DFT results

| crystal | case | method | remark | reaction energy for separately adsorbed reactants and products [eV] |
|---|---|---|---|---|
| dissociation of adsorbed CCHCHCHC to adsorbed CHCHCHC and C on the Ru(0001) surface with atomic nitrogen preadsorbed at a coverage of 3.9 nm⁻² | 1.02 nm² of surface per periodic cell | RPBE//rev-vdW-DF2 | not checked against measurements; the layer rearranges into a higher form than its reference, and a lower one may exist; the search may have missed a lower arrangement of the layer | 1.22 |
| dissociation of adsorbed AlHBr2 into adsorbed AlBr2 and H on Mo(110) | - | RPBE//rev-vdW-DF2 | this method puts whole depositions too far uphill | -0.09 |